Calculated properties

formula  case  method  remark  activation barrier ΔE‡ referenced to the molecule's most stable precursor state at the bond [eV]
low-density non-crystalline SiO2  reaction Si-O + NH3 → Si-NH2 + H-O of one molecule with one Si-O bond, at one 1.63 Å bond picked as typical, with the attacked Si bonded to 4 O, and the leaving O to 2 Si at an angle of 127° to the bond  r2SCAN+rVV10  barely checked against measurements; the glass is a bond-switching model; other bonds change too; probably about 0.2 eV too low, to judge by coupled cluster on molecules; includes the molecule's move from another atom, where it may react more easily  2.46